MACE-MPA-0 (machine-learned potential) predicts that Lu₂Sc₃AgSe₈ [No. 160] (remark: without LO-TO splitting) has a highest zone-center phonon frequency of 263 cm-1.
MACE-MPA-0 (machine-learned potential) predicts that K₃ScCl₆ [No. 148] (remark: without LO-TO splitting) has a highest zone-center phonon frequency of 268 cm-1.
HSEsol gives Ta₂Al [No. 139] (remark: without LO-TO splitting) a highest zone-center phonon frequency of 312 cm-1.
GFN1-xTB (tight binding) predicts that Sn₂Ge₅Si [No. 156] (uniaxial strain ∥ [0001]: +3%, transverse dimensions constant) (remark: without LO-TO splitting) has a highest zone-center phonon frequency of 342 cm-1.
DFT-r2SCAN predicts that monoclinic Ag₂CO₃ (remark: without LO-TO splitting) has a highest zone-center phonon frequency of 1515 cm-1.
DFT-r2SCAN predicts that Nb₅Cr [No. 65] (remark: without LO-TO splitting) has a highest zone-center phonon frequency of 244 cm-1.
DFT-r2SCAN gives KTaP2 [I-42d] (remark: without LO-TO splitting) a highest zone-center phonon frequency of 492 cm-1.
DFT-PBEsol gives MgRuCoSi [No. 216] (remark: without LO-TO splitting) a highest zone-center phonon frequency of 380 cm-1.
PET-MAD-S 1.6 (machine-learned potential) predicts that RuCuZn₂ [No. 225] (remark: without LO-TO splitting) has a highest zone-center phonon frequency of 218 cm-1.
DFT-PBEsol gives CsSnTlCl₆ [No. 149] (remark: without LO-TO splitting) a highest zone-center phonon frequency of 235 cm-1.
DFT-PBEsol predicts that Li₂Cu [No. 139] (cell parameters taken from Ag₂Cu) (remark: without LO-TO splitting) has a highest zone-center phonon frequency of 348 cm-1.
DFT-HSE06 gives SrPtO₃ [No. 186] (cell parameters taken from SrNiO₃) (remark: without LO-TO splitting) a highest zone-center phonon frequency of 711 cm-1.
DFT-PBEsol predicts that Ca₃AsIBr₂ [No. 123] (remark: without LO-TO splitting) has a highest zone-center phonon frequency of 212 cm-1.
SG4 gives CaPdAl6 [P4/mmm] (-2.4% biaxial strain in the (001) plane) (remark: without LO-TO splitting) a highest zone-center phonon frequency of 404 cm-1.
SevenNet-l3i5 (machine-learned potential) gives YCuZn4 [R3m] (remark: without LO-TO splitting) a highest zone-center phonon frequency of 234 cm-1.
DFT-PBEsol predicts that HfTiTa₄ [No. 216] (remark: without LO-TO splitting) has a highest zone-center phonon frequency of 249 cm-1.
DFT-PBEsol predicts that KNaMg₂As₂ [No. 99] (remark: without LO-TO splitting) has a highest zone-center phonon frequency of 300 cm-1.
DFT-r2SCAN predicts that ZnCdSSe [No. 8] (under 0.5 GPa pressure) (remark: without LO-TO splitting) has a highest zone-center phonon frequency of 301 cm-1.
MACE-MPA-0 (machine-learned potential) predicts that Ba₂SrS₃ [No. 164] (remark: without LO-TO splitting) has a highest zone-center phonon frequency of 242 cm-1.
DFT-r2SCAN gives NbRu3 [P63/mmc] (remark: without LO-TO splitting) a highest zone-center phonon frequency of 221 cm-1.
rVV10 gives CaAgSeI [No. 166] (remark: without LO-TO splitting) a highest zone-center phonon frequency of 223 cm-1.
DFT-PBEsol predicts that Ba₃Sr [No. 187] (remark: without LO-TO splitting) has a highest zone-center phonon frequency of 83 cm-1.
DFT-r2SCAN predicts that Zr₃CoZn₂ [No. 123] (remark: not the ground state; doubtful; without LO-TO splitting) has a highest zone-center phonon frequency of 221 cm-1.
PET-OMat-S (machine-learned potential) predicts that BaCo2C2 [I4/mmm] (remark: without LO-TO splitting) has a highest zone-center phonon frequency of 559 cm-1.